[rev-vdW-DF2] the reaction Zr(CH3CH(CH2)CH3)Cl3* + H* → ZrCl3* + CH3CH(CH3)CH3* on Al-terminated D023-ZrAl3(110) (remark: this method missed its lab check): activation barrier from the separately adsorbed reactants = 0.77 eV